Simulation summary

Task: estimate the HSE06-D3(BJ)//r2SCAN+rVV10 result for the reaction [C8H17O3P]H* + HfCp(NMe2)3 → [C8H17O3P]Hf(C5H5)(NMe2)2* + HNMe2 (HfCp(NMe2)3 = (cyclopentadienyl)tris(dimethylamido)hafnium) at a full inhibitor layer of octylphosphonic acid (bound by OctPO3H2 + OH* → PC8H18O3* + H2O; 4.1 per nm²) on amorphous SiO2 with 4.1 OH per nm² (1.45 nm² cell) (remark: not checked against measurements; from a constrained structure, not a true saddle; one patch of a glass that a learned potential made; the slab has a lower form).
Answer: E_TS relative to the separated reactants 4.25 eV and barrier height measured from the adsorbed state 4.93 eV

Task: estimate the r2SCAN+rVV10 result for the reaction [C4H10O3P]* + Ru(tmm)(CO)3 → [C4H10O3P]Ru(tmm)(CO)2* + CO (Ru(tmm)(CO)3 = tricarbonyl(trimethylenemethane)ruthenium) at a full inhibitor layer of butylphosphonic acid (bound by BuPO3H2 + OH* → PC4H10O3* + H2O; 4.7 per nm²) on OH-terminated amorphous Ta₂O₅ (4.7 OH nm⁻²) (1.27 nm² of surface per supercell) (remark: not checked against measurements; a higher saddle may lie on the way; from a constrained structure, not a true saddle; one patch of a glass that a learned potential made; the slab has a lower form).
Answer: E_TS relative to the separated reactants 2.26 eV and barrier height measured from the adsorbed state 2.81 eV